{"formula": "SrMg2N2", "sg": "P-3m1", "xc": "r²SCAN", "volume per atom [A^3/atom]": 14.3}
{"formula": "YMgZr3N5", "sg": "C2/m", "xc": "GGA-PBEsol", "volume per atom [A^3/atom]": 12.1}
{"formula": "Co3Pt7Ga2", "sg": "P-3m1", "xc": "r²SCAN", "volume per atom [A^3/atom]": 14.3}
{"formula": "Pt2Si3", "sg": "R3m", "xc": "r²SCAN", "volume per atom [A^3/atom]": 15.9}